Simulation summary

Crystal	Case	Method	Remark	Result
Si(100)-(2×1), with one F on each dimer atom	etch step (*Si)2(*SiF)Si• + HBr(g) → (*Si)2(*SiF)SiBr + H(g) (the dangling bond taking Br from HBr), 1.18 nm² cell	RPBE//r2SCAN+rVV10	not checked against measurements	binding energy of the reactant on the surface before reaction (negative if bound) 0.12 eV; energy of the separated products relative to the separated reactants 0.62 eV; ΔE$_{rxn}$ (separated reactants → adsorbed products, before desorption) 0.66 eV; E$_{des}$ of the gaseous product -0.04 eV
amorphous SiO2 with 4.1 Si-CH3 per nm²	etch step (*O)2Si(CH3)2 + H2O(g) → (*O)2Si(CH3)(OH) + CH4(g) (H2O replacing CH3), at the Si that starts bonded to O at 1.64, O at 1.65, C at 1.84 and C at 1.85 Å, whose 1.85 Å bond breaks, 1.45 nm² cell	HSE06-D3(BJ)//r2SCAN+rVV10 with a ωB97M-V cluster correction	not checked against measurements; one patch of a glass that a learned potential made; one site of one small amorphous model	initial-state adsorption energy E$_{ad}$ (negative for binding) -0.34 eV